Calculated properties

* diffusion of the interstitial H along the (112)[1-10] symmetric tilt grain boundary in θ-CuAl2: r2SCAN (remark: not checked against measurements) defect formation energy at the boundary minus that of the same defect in bulk CuAl2 -0.13 eV